Si0.5Ge0.5(100)-(2×1), with one F on each dimer atom, etch step (*Ge)(*Si)(*SiF)GeF + F2(g) → (*Ge)(*Si)GeF2 + *SiF2 (F2 breaking the Ge-Si dimer bond), at the Ge that starts bonded to F at 1.75, Si at 2.40, Si at 2.47 and Ge at 2.44 Å, whose 2.47 Å bond breaks, 1.22 nm² cell; r2SCAN+rVV10 (remark: one random arrangement of the alloy); change in the cell's outward dipole (after the step, with any gaseous product gone, from the surface before the step) -0.02 e Å
adsorbate-free α-quartz SiO2(0001) slab capped by siloxane linkages, reaction N2H4 → NHNH2* + H* (dissociative adsorption), slab area 1.44 nm² per cell; r2SCAN+rVV10 (remark: the saddle covers only part of the step; the saddle may be that of another motion); change in the cell's outward dipole (at the transition state, from the surface before the step) 0.04 e Å
Si(110) surface with each topmost Si atom bonded to one H atom, etch step Br2(g) → Br (held as an anion, near the surface but with no covalent bond to it) + Br (on the site's own Si and its neighbour Si), with the surface's Si-Si (the named bond) parted (the first reaction of Br2 near the Si-Si chain bond of (*Si)(*SiH)SiBr2; once the site has reacted with 1 HBr), supercell cross-section 1.25 nm²; r2SCAN+rVV10; change in the cell's outward dipole (at the transition state, from the surface before the step) -0.38 e Å; change in the cell's outward dipole (with the products adsorbed, from the surface before the step) -0.59 e Å